Simulation summary

We ran r2SCAN+rVV10 on C₁₀H₁₀F₂O₆ [P-1, No. 2] and found that its nearest neighbours (H–O) is 0.97 Å, its nearest neighbours (C–H) is 1.08 Å, its nearest neighbours (C–O) is 1.20 Å and its nearest neighbours (C–F) is 1.36 Å. We ran DFT-r2SCAN on YTaO4 [P21/c] and found that its nearest neighbours (Ta–O) is 1.94 Å and its nearest neighbours (Y–O) is 2.21 Å. When Al₇Au₃La [R-3c, No. 167] is calculated with DFT-r2SCAN, the nearest neighbours (Au–Al) is 2.59 Å and the nearest neighbours (La–Au) is 3.29 Å. We ran r2SCAN+rVV10 on UGaBr₆ [C2/m, No. 12] and found that its nearest neighbours (U–Br) is 2.69 Å and its nearest neighbours (Ga–Br) is 2.95 Å. We ran DFT-r2SCAN on Mo₃TaB₂C₂ [Amm2, No. 38] and found that its nearest neighbours (B–B) is 1.85 Å, its nearest neighbours (Mo–C) is 2.07 Å and its nearest neighbours (Ta–C) is 2.19 Å. We ran DFT-r2SCAN on GaCo₂Zr₂ [C2/c, No. 15] and found that its nearest neighbours (Co–Co) is 2.20 Å, its nearest neighbours (Co–Ga) is 2.47 Å and its nearest neighbours (Zr–Co) is 2.64 Å. When NpLi₃As₂ [P-3m1, No. 164] is calculated with DFT-r2SCAN, the nearest neighbours (Li–As) is 2.56 Å, the nearest neighbours (Li–Li) is 2.66 Å and the nearest neighbours (Np–As) is 3.03 Å. When FeNbSb [F-43m, No. 216] is calculated with DFT-r2SCAN, the nearest neighbours (Fe–Sb) is 2.57 Å and the nearest neighbours (Nb–Fe) is 2.57 Å. We ran r2SCAN+rVV10 on PmNa₃Cl₆ [R3, No. 146] and found that its nearest neighbours (Pm–Cl) is 2.71 Å and its nearest neighbours (Na–Cl) is 2.73 Å. When Cu3MgCo4O12 [Im-3] is calculated with r2SCAN+U, the nearest neighbours (Cu–O) is 1.84 Å, the nearest neighbours (Co–O) is 1.88 Å and the nearest neighbours (Mg–O) is 2.47 Å. We ran r2SCAN+rVV10 on AuMgLaTe₃ [P2₁/m, No. 11] and found that its nearest neighbours (Au–Te) is 2.77 Å, its nearest neighbours (Mg–Te) is 2.91 Å and its nearest neighbours (La–Te) is 3.23 Å. When La₂BaF₈ [C2/m, No. 12] is calculated with DFT-r2SCAN, the nearest neighbours (La–F) is 2.35 Å and the nearest neighbours (Ba–F) is 2.64 Å.